Calculated properties

compound & symmetry & case & theory & remark & formation energy [eV per atom] \\
\hline
KNaNpCl6 & Cm & - & MACE-MPA-0 (machine-learned potential) & - & -1.91 \\
InSbSeTe2 & No. 166 & R-3m configuration, 0% heteroatomic pairs & PET-OMat-S (machine-learned potential) & doubtful: it includes the strain energy of another functional's geometry & -0.24 \\
Co3Cu2Pd2Ni & No. 115 & - & r²SCAN & - & 0.08 \\
Sc2InS & R-3m & - & RPA@r²SCAN & - & -1.27 \\
Be2Zn2STe3 & No. 160 & - & GGA-PBEsol & - & -0.47 \\
WMo10 & No. 12 & - & PET-OMat-S (machine-learned potential) & - & 0.00 \\
Au7Ni2 & No. 162 & - & OFR2 & doubtful: it includes the strain energy of another functional's geometry & 0.09 \\
Sr2Y4Au4ZnAgIn6 & Imm2 & - & r²SCAN+rVV10 & doubtful: it includes the strain energy of another functional's geometry & -0.71 \\
BaMg2As2O8 & R-3 & - & SevenNet-0 (machine-learned potential) & - & -2.17 \\
AuBiAs & P213 & - & PET-OMAD-S (machine-learned potential) & - & -0.02 \\
SrCuOF & P4/nmm & - & r²SCAN+D3(BJ) & - & -2.27 \\
HfZr4C4O & No. 139 & - & SevenNet-l3i5 (machine-learned potential) & - & -1.22 \\
Ti2TaVGe2 & No. 71 & - & r²SCAN & - & -0.60 \\
BaPdSb2 & No. 63 & - & PET-MAD-S 1.6 (machine-learned potential) & - & -0.92 \\
Pd2S3 & R-3m & - & HSE & doubtful: it includes the strain energy of another functional's geometry & -0.11 \\
La4Pb2O & No. 139 & - & MACE-MPA-0 (machine-learned potential) & - & -1.26 \\
MgSi12 & - & isolated sheet & GGA-PBEsol & - & 0.62 \\
Pd2AgCu3 & No. 139 & - & r²SCAN & - & -0.08 \\
CsGeSbI6 & No. 149 & - & MACE-MPA-0 (machine-learned potential) & - & -0.79 \\
GaInPAs & No. 119 & - & r²SCAN & - & -0.39 \\
W2Au & No. 139 & - & GGA-PBEsol & - & 0.38 \\
Hf2NbGe2 & No. 127 & - & AM05 & doubtful: it includes the strain energy of another functional's geometry & -0.75 \\
Au5Li & No. 189 & - & GGA-PBEsol & - & -0.21 \\
Nb5S2 & I4/mmm & - & rev-vdW-DF2 & - & -0.65 \\
AgVS2 & No. 194 & - & WC & doubtful: it includes the strain energy of another functional's geometry & -0.68 \\
Hf2Co3Si4 & No. 164 & - & r²SCAN & - & -0.33 \\
Hf3ZrC2 & No. 166 & - & AM05 & doubtful: it includes the strain energy of another functional's geometry & -0.70 \\
HfSi6CGe6 & No. 8 & - & PET-OMAD-S (machine-learned potential) & - & 0.16 \\
Sc4S2TeSeCl4 & No. 8 & - & rev-vdW-DF2 & - & -1.95 \\
Pb4Cu4TeSSe4 & No. 2 & - & MS2 & doubtful: it includes the strain energy of another functional's geometry & -0.21 \\
GaIn4P2As3 & No. 160 & - & GGA-PBEsol & - & -0.21 \\
SnHg2STe2 & No. 12 & - & GGA-PBEsol & - & -0.17 \\